Calculated properties

Task: estimate the r2SCAN result for Li3CuHgZnSnSiS8 (space group P2, No. 3).
Answer: D_calc 3.78 g/cc, energy relative to competing phases 14 meV atom⁻¹ and cohesive energy (E_coh) 3.52 eV/atom

Task: estimate the spin-polarised G₀W₀@HSE06 result for SrCe2O4 (space group R-3m, No. 166) (start: HSE06).
Answer: energy of the lowest unoccupied d state relative to the CBM (G0W0 on HSE06) 0.00 eV

Q: What does r2SCAN+rVV10 give for AlP (space group P-3m1, No. 164)?
A: The magnetization M is 0.00 μ_B/atom.

Q: What does r2SCAN give for Ba2HfTaO6 (space group P-3m1, No. 164)?
A: The modulus of elasticity in shear is 105 GPa and the Young's modulus (Y) is 264 GPa.

Task: estimate the PBEsol result for the (10-17) surface of BaCu2Ga (space group R-3m).
Answer: work function Φ 2.82 eV

Task: estimate the r2SCAN result for TaCoB (space group Pnma, No. 62).
Answer: modulus of elasticity in shear 175 GPa and Young's modulus (Y) 438 GPa

Task: estimate the r2SCAN result for the (100) face of Li4WO5 (space group C2/c, No. 15).
Answer: specific surface energy 0.69 J m-2

Q: What does HSE06 give for alpha-Bi2O3?
A: The magnetization M is 0.00 μ_B/atom.